According to vdW-DF3-opt1, rhombohedral CP3S4Y8 (space group R-3m, No. 166) has a density of states within about 0.4 eV of the Fermi level of 0.278 states/eV per atom.
At the HSE06 level, a neutral missing zirconium atom (VZr) (site 2 of 3) in trigonal AlC2Ta2Zr3 (space group P3m1, No. 156) (32-site supercell) shows a density of states within about 0.4 eV of the Fermi level of 0.553 states/eV per atom.
According to r²SCAN, a neutral missing boron atom (VB) in hexagonal B4MoTi (space group P6/mmm, No. 191) (24-site supercell) has a density of states within about 0.4 eV of the Fermi level of 0.294 states/eV per atom.
According to MS-B86bl, tetragonal B2Ir5Mg2Mn (space group P4/mbm, No. 127) (remark: not the ground state) has a density of states within about 0.4 eV of the Fermi level of 0.344 states/eV per atom, a spin polarisation near the Fermi level of 32.74 % and a largest spin moment on one atom of 2.945 μB.